Simulation summary

| Formula | Space group | System | Theory | Remark | Result |
|---|---|---|---|---|---|
| Ga2Au2Ba | I4/mmm, tetragonal | (1 0 0)-oriented surface, 4.5 Å film | r²SCAN | - | mean distance to the nearest neighbour 2.749 Å; distance between the film's outermost nuclei 2.596 Å; shortest distance between two atoms 2.583 Å |
| Al5Ga2InP8 | Pm, monoclinic | Va_P^{0} (site 6 of 8), 32-atom cell | r2SCAN+rVV10 | doubtful | net spin moment of the cell 1 μB |
| Pt3CaSi | I4mm, tetragonal | (1 0 0)-oriented surface, 8.0 Å film | HSE06 | - | work function 4.03 eV |
| CuNaCsP | P21/m, monoclinic | Sn_P, 1 in 8 | LDA | doubtful: it includes the strain energy of another functional's geometry | substitution energy 1.79 eV |